DFT results

Crystal, Space group, System, Functional, Remark, ¹⁷⁷Hf Fermi contact hyperfine interaction [MHz], ¹⁷⁷Hf anisotropic hyperfine parameter b (A∥ = a + 2b) [MHz]
monoclinic HfO2, P21/c, "La on Hf's site next to a vacancy of O, charge +2, spin 1/2, on the O site with 3 Hf at a mean 2.08 Å, about C1 symmetry, nucleus: Hf with 6 O at 1.98 to 2.13 Å, 2.13 Å from the atom with the most spin", r2SCAN on HSE06 geometries, the isotropic part lacks core polarization, -22.7, -0.27